La2NIBr2 (C2/m) was studied in r2SCAN+rVV10, where its electrons per atom (filled shells, I 5p) equals 5.3, its band centre from the valence band top (filled shells, I 5p) equals -1.37 eV, its electrons per atom (filled shells, Br 4p) equals 5.3 and its band centre from the valence band top (filled shells, Br 4p) equals -2.74 eV. SrCo2(PO4)2·2H2O (C2/m) was studied in r2SCAN+U, where its electrons per atom (filled shells, Co 3d) equals 7.2, its band centre from the valence band top (filled shells, Co 3d) equals -2.47 eV, its electrons per atom (filled shells, H 1s) equals 0.4, its band centre from the valence band top (filled shells, H 1s) equals -8.56 eV, its electrons per atom (filled shells, P 3p) equals 1.0 and its band centre from the valence band top (filled shells, P 3p) equals -5.61 eV. Fr2GeAs2 (Ibam) was studied in r2SCAN+rVV10, where its electrons per atom (filled shells, Ge 4s) equals 1.3, its band centre from the valence band top (filled shells, Ge 4s) equals -9.05 eV, its electrons per atom (filled shells, Ge 4p) equals 2.5, its electrons per atom (filled shells, As 4s) equals 1.7, its band centre from the valence band top (filled shells, As 4s) equals -9.93 eV and its electrons per atom (filled shells, As 4p) equals 4.0. Within DFT (r2SCAN), Sr5V3O12Cl (P63/m) is found to have an electrons per atom (filled shells, V 3d) of 3.0, a band centre from the valence band top (filled shells, V 3d) of -2.65 eV, an electrons per atom (filled shells, O 2p) of 5.0, a band centre from the valence band top (filled shells, O 2p) of -1.55 eV, an electrons per atom (filled shells, Cl 3p) of 5.8 and a band centre from the valence band top (filled shells, Cl 3p) of -1.59 eV. Within DFT (r2SCAN), Sc4AuSbO (Cmcm) is found to have an electrons per atom (filled shells, Sc 3d) of 1.9, a band centre from the Fermi level (filled shells, Sc 3d) of -2.25 eV, an electrons per atom (filled shells, Au 5d) of 9.5, a band centre from the Fermi level (filled shells, Au 5d) of -5.09 eV, an electrons per atom (filled shells, Sb 5s) of 1.5 and a band centre from the Fermi level (filled shells, Sb 5s) of -10.40 eV. Within DFT (r2SCAN), Y3Co4B4C3 (I4/mmm) is found to have an electrons per atom (filled shells, C 2p) of 3.3 and a band centre from the Fermi level (filled shells, C 2p) of -3.12 eV. Within DFT (r2SCAN), LaP3O9 (Cc) is found to have an electrons per atom (filled shells, La 5d) of 1.0, a band centre from the valence band top (filled shells, La 5d) of -3.20 eV, an electrons per atom (filled shells, La 4f) of 0.2, a band centre from the valence band top (filled shells, La 4f) of -1.95 eV, an electrons per atom (filled shells, P 3p) of 1.1 and a band centre from the valence band top (filled shells, P 3p) of -5.43 eV. Ba2AgTeO6 (Fm-3m) was studied in DFT (r2SCAN), where its electrons per atom (filled shells, Te 5p) equals 1.2, its band centre from the Fermi level (filled shells, Te 5p) equals -5.56 eV, its electrons per atom (filled shells, O 2p) equals 5.2 and its band centre from the Fermi level (filled shells, O 2p) equals -2.40 eV. NbRhCuIn (F-43m) was studied in DFT (r2SCAN), where its electrons per atom (filled shells, In 5s) equals 1.1, its band centre from the valence band top (filled shells, In 5s) equals -6.78 eV, its electrons per atom (filled shells, In 5p) equals 2.5 and its band centre from the valence band top (filled shells, In 5p) equals -3.27 eV. Y3Mg2Au3Cd (Amm2) was studied in DFT (r2SCAN), where its electrons per atom (filled shells, Y 4d) equals 2.3, its band centre from the Fermi level (filled shells, Y 4d) equals -2.10 eV, its electrons per atom (filled shells, Au 5d) equals 9.6, its band centre from the Fermi level (filled shells, Au 5d) equals -5.11 eV, its electrons per atom (filled shells, Cd 4d) equals 9.9 and its band centre from the Fermi level (filled shells, Cd 4d) equals -9.05 eV. TiCu5Zn2 (I4/mmm) was studied in DFT (r2SCAN), where its electrons per atom (filled shells, Ti 3d) equals 3.1, its band centre from the Fermi level (filled shells, Ti 3d) equals -2.06 eV, its electrons per atom (filled shells, Cu 3d) equals 9.7, its band centre from the Fermi level (filled shells, Cu 3d) equals -3.36 eV, its electrons per atom (filled shells, Zn 3d) equals 10 and its band centre from the Fermi level (filled shells, Zn 3d) equals -7.70 eV. La7Pt16 (I-42m) was studied in DFT (r2SCAN), where its electrons per atom (filled shells, La 5d) equals 2.1, its band centre from the Fermi level (filled shells, La 5d) equals -3.37 eV, its electrons per atom (filled shells, La 4f) equals 0.2, its band centre from the Fermi level (filled shells, La 4f) equals -2.68 eV, its electrons per atom (filled shells, Pt 5d) equals 8.9 and its band centre from the Fermi level (filled shells, Pt 5d) equals -3.47 eV. AsF3 (Pna2_1) was studied in r2SCAN+rVV10, where its electrons per atom (filled shells, As 4s) equals 1.6, its band centre from the valence band top (filled shells, As 4s) equals -5.92 eV, its electrons per atom (filled shells, As 4p) equals 1.3, its band centre from the valence band top (filled shells, As 4p) equals -3.80 eV, its electrons per atom (filled shells, F 2p) equals 5.5 and its band centre from the valence band top (filled shells, F 2p) equals -3.39 eV. Within DFT (r2SCAN), ScHfAu (P4mm) is found to have an electrons per atom (filled shells, Sc 3d) of 1.8, a band centre from the Fermi level (filled shells, Sc 3d) of -2.04 eV, an electrons per atom (filled shells, Hf 5d) of 3.1, a band centre from the Fermi level (filled shells, Hf 5d) of -1.64 eV, an electrons per atom (filled shells, Au 5d) of 9.6 and a band centre from the Fermi level (filled shells, Au 5d) of -5.35 eV. Co2ZnGe2 (Pmma) was studied in DFT (r2SCAN), where its electrons per atom (filled shells, Co 3d) equals 8.0, its band centre from the Fermi level (filled shells, Co 3d) equals -2.13 eV, its electrons per atom (filled shells, Zn 3d) equals 9.9, its band centre from the Fermi level (filled shells, Zn 3d) equals -8.11 eV, its electrons per atom (filled shells, Ge 4s) equals 1.5 and its band centre from the Fermi level (filled shells, Ge 4s) equals -9.49 eV. C9H13N3O5 (P2_1) was studied in r2SCAN+rVV10, where its electrons per atom (filled shells, N 2p) equals 3.1 and its band centre from the valence band top (filled shells, N 2p) equals -4.11 eV. Within DFT (r2SCAN), Ca2Pt4Ge3P (P-4m2) is found to have an electrons per atom (filled shells, Pt 5d) of 9.0, a band centre from the Fermi level (filled shells, Pt 5d) of -4.05 eV, an electrons per atom (filled shells, Ge 4s) of 1.5, a band centre from the Fermi level (filled shells, Ge 4s) of -9.28 eV, an electrons per atom (filled shells, Ge 4p) of 3.0 and a band centre from the Fermi level (filled shells, Ge 4p) of -4.00 eV. Within DFT (r2SCAN), Y8Sn5P (I-4) is found to have an electrons per atom (filled shells, P 3p) of 4.0 and a band centre from the Fermi level (filled shells, P 3p) of -3.35 eV. Cs4AuBr7 (C2/m) was studied in r2SCAN+rVV10, where its electrons per atom (filled shells, Cs 5p) equals 6.0, its band centre from the Fermi level (filled shells, Cs 5p) equals -7.70 eV, its electrons per atom (filled shells, Au 5d) equals 9.5, its band centre from the Fermi level (filled shells, Au 5d) equals -3.89 eV, its electrons per atom (filled shells, Br 4p) equals 5.5 and its band centre from the Fermi level (filled shells, Br 4p) equals -2.22 eV. Within DFT (r2SCAN), In3GaN4 (Cm) is found to have an electrons per atom (filled shells, Ga 4p) of 1.0, a band centre from the valence band top (filled shells, Ga 4p) of -3.28 eV, an electrons per atom (filled shells, N 2p) of 4.2 and a band centre from the valence band top (filled shells, N 2p) of -2.45 eV. Ti4RhPd (Cmmm) was studied in DFT (r2SCAN), where its electrons per atom (filled shells, Ti 3d) equals 2.9, its band centre from the Fermi level (filled shells, Ti 3d) equals -1.58 eV, its electrons per atom (filled shells, Rh 4d) equals 8.3, its band centre from the Fermi level (filled shells, Rh 4d) equals -3.26 eV, its electrons per atom (filled shells, Pd 4d) equals 9.2 and its band centre from the Fermi level (filled shells, Pd 4d) equals -4.23 eV. C13H10ClN3OS (P-1) was studied in r2SCAN+rVV10, where its electrons per atom (filled shells, C 2p) equals 2.6, its band centre from the valence band top (filled shells, C 2p) equals -5.30 eV, its electrons per atom (filled shells, H 1s) equals 0.7, its band centre from the valence band top (filled shells, H 1s) equals -6.42 eV, its electrons per atom (filled shells, O 2p) equals 4.6 and its band centre from the valence band top (filled shells, O 2p) equals -3.91 eV. Ru2TaGe (I4/mmm) was studied in DFT (r2SCAN), where its electrons per atom (filled shells, Ru 4d) equals 7.4, its band centre from the Fermi level (filled shells, Ru 4d) equals -3.04 eV, its electrons per atom (filled shells, Ta 5d) equals 3.7, its band centre from the Fermi level (filled shells, Ta 5d) equals -3.74 eV, its electrons per atom (filled shells, Ge 4s) equals 1.3 and its band centre from the Fermi level (filled shells, Ge 4s) equals -10.34 eV. Within r2SCAN+U+rVV10, MnFeI4 (P-42c) is found to have an electrons per atom (filled shells, Mn 3d) of 5.2, a band centre from the valence band top (filled shells, Mn 3d) of -3.90 eV, an electrons per atom (filled shells, Fe 3d) of 6.3, a band centre from the valence band top (filled shells, Fe 3d) of -4.19 eV, an electrons per atom (filled shells, I 5p) of 5.5 and a band centre from the valence band top (filled shells, I 5p) of -1.88 eV. Within DFT (r2SCAN), Cr4InGeC2 (P-6m2) is found to have an electrons per atom (filled shells, Ge 4s) of 1.5, a band centre from the Fermi level (filled shells, Ge 4s) of -8.89 eV, an electrons per atom (filled shells, Ge 4p) of 2.8, a band centre from the Fermi level (filled shells, Ge 4p) of -3.56 eV, an electrons per atom (filled shells, C 2p) of 3.3 and a band centre from the Fermi level (filled shells, C 2p) of -4.53 eV. GeB4O7 (Pmn2_1) was studied in DFT (r2SCAN), where its electrons per atom (filled shells, O 2p) equals 4.9 and its band centre from the valence band top (filled shells, O 2p) equals -4.78 eV. Fr2In4O7 (P-31m) was studied in DFT (r2SCAN), where its electrons per atom (filled shells, In 5s) equals 0.6, its band centre from the valence band top (filled shells, In 5s) equals -4.20 eV, its electrons per atom (filled shells, In 5p) equals 0.8, its band centre from the valence band top (filled shells, In 5p) equals -2.46 eV, its electrons per atom (filled shells, O 2p) equals 5.0 and its band centre from the valence band top (filled shells, O 2p) equals -1.40 eV. SrCaB12 (P4/mmm) was studied in DFT (r2SCAN), where its electrons per atom (filled shells, B 2p) equals 2.5 and its band centre from the Fermi level (filled shells, B 2p) equals -4.48 eV. Y3Zn7Ga4 (C2/m) was studied in DFT (r2SCAN), where its electrons per atom (filled shells, Ga 4p) equals 3.1 and its band centre from the Fermi level (filled shells, Ga 4p) equals -2.88 eV. Within r2SCAN+rVV10, C6H18N2O6P2 (P21/c) is found to have an electrons per atom (filled shells, C 2p) of 3.1, a band centre from the valence band top (filled shells, C 2p) of -4.59 eV, an electrons per atom (filled shells, H 1s) of 0.6, a band centre from the valence band top (filled shells, H 1s) of -5.26 eV, an electrons per atom (filled shells, P 3p) of 1.3 and a band centre from the valence band top (filled shells, P 3p) of -4.70 eV. Within r2SCAN+U, Li8FeO6 (P-1) is found to have an electrons per atom (filled shells, Fe 3d) of 5.7, a band centre from the valence band top (filled shells, Fe 3d) of -5.45 eV, an electrons per atom (filled shells, O 2p) of 5.3 and a band centre from the valence band top (filled shells, O 2p) of -1.91 eV. Within r2SCAN+rVV10, Ba5Au2O2 (C2/m) is found to have an electrons per atom (filled shells, Ba 5p) of 5.9, a band centre from the Fermi level (filled shells, Ba 5p) of -13.96 eV, an electrons per atom (filled shells, Au 5d) of 9.8, a band centre from the Fermi level (filled shells, Au 5d) of -4.56 eV, an electrons per atom (filled shells, O 2p) of 5.3 and a band centre from the Fermi level (filled shells, O 2p) of -3.53 eV.